Within PBE+D3(BJ), MoAsBr [#160] is found to have a lowest optical phonon at the zone centre (negative if imaginary) of 144.5 cm⁻¹.
Within PBE+D3(BJ), Al2In4P5Sb [#6] (ε = -4.5% along [001], all other strain components zero) is found to have a hole mass (harmonic mean over directions) of 0.212 m_e, an energy relative to the unstrained cell of 20.36 meV/atom and a uniaxial stress, positive in tension of -5.869 GPa.